Q: What does GGA-PBEsol give for MgTl2Cl4 in C2/m?
A: The bulk modulus is 18 GPa.

Q: What does PET-OMat-S (machine-learned potential) give for Ru3RhCo3 in R3m?
A: The bulk modulus is 225 GPa.

Task: estimate the PET-MAD-S 1.6 (machine-learned potential) result for Mo5Al3 in I4/mcm.
Answer: bulk modulus 194 GPa

Q: What does PET-OMat-S (machine-learned potential) give for Zr3AlC in Cmcm?
A: The bulk modulus is 121 GPa.

Task: estimate the SevenNet-l3i5 (machine-learned potential) result for Ba8Ga3FeSe4 in Cm.
Answer: bulk modulus 17 GPa

Task: estimate the PET-OMat-S (machine-learned potential) result for Li2MgZnN2 in R3m.
Answer: bulk modulus 106 GPa

Q: What does MACE-MPA-0 (machine-learned potential) give for V10Ge7 in P-31m?
A: The bulk modulus is 154 GPa.

Q: What does MACE-MPA-0 (machine-learned potential) give for Ti3Zn2O in P4_132?
A: The bulk modulus is 146 GPa.

Q: What does SevenNet-0 (machine-learned potential) give for Sc5Al3Ir4Co2Ni2 in Pm?
A: The bulk modulus is 163 GPa.

Q: What does SevenNet-0 (machine-learned potential) give for Zr5Ti2N7 in R-3m?
A: The bulk modulus is 260 GPa.

Task: estimate the GGA-PBEsol result for ZrNi3Ge2 in P63/mmc.
Answer: bulk modulus 175 GPa

Task: estimate the r²SCAN+D3(BJ) result for InGa3Te2S2 in Pm.
Answer: bulk modulus 28 GPa

Q: What does r²SCAN give for NiCu3 in R-3m?
A: The bulk modulus is 180 GPa.

Task: estimate the r²SCAN result for B2 ScAl in Pm-3m.
Answer: bulk modulus 82 GPa

Q: What does r²SCAN give for Mg2PdIn in P4/mmm?
A: The bulk modulus is 76 GPa.

Q: What does PET-MAD-S 1.6+D3(BJ) (machine-learned potential) give for Cs3InF4 in R3m?
A: The bulk modulus is 23 GPa.